Calculated properties

Sr3La5Al4Hf4O24 (R3) by DFT (r2SCAN) (remark: the magnetic order is undecided) -> largest atom-resolved magnetic moment 0.19 Bohr magnetons, saturation magnetization 0.02 T, energy of the lowest non-ferromagnetic order relative to the ferromagnetic state 0.0 meV per magnetic atom
rock-salt SrTe (Fm-3m), (100) surface by the study of adsorption in HSE06+D4 (starting from r²SCAN+rVV10's structures) -> energy change on oxygen adsorption using the HSE06 hybrid functional with Grimme's D4 dispersion 1.40 eV, energy change on sulfur adsorption using the HSE06 hybrid functional with Grimme's D4 dispersion 0.26 eV, HSE06-D4 adsorption energy of O relative to that of S 1.14 eV
PbTa2S4 (Pmc21), (100) surface, a different cut by DFT (r2SCAN) -> surface energy σ 0.34 J/m²
SrTiSiO5 (C2/c) by DFT (r2SCAN) -> mass density 4.15 g cm⁻³, energy of cohesion 6.47 eV/atom
Tl2O (P63/mmc), (10-14) surface by r²SCAN+rVV10 -> surface energy σ 0.41 J/m²
LiNbN2 (Pnma) by DFT (r2SCAN) -> enthalpy of formation -1.15 eV/atom
SbTe5 (P2/m), (001) surface by r²SCAN+rVV10 -> surface energy σ 0.36 J/m²
SnWO4 (C2/c) by hybrid DFT (HSE06) -> calculated E_gap 3.42 eV [experimental value: SnWO4 (β (cubic), P213): band gap = 2.7 eV (direct, approximate)]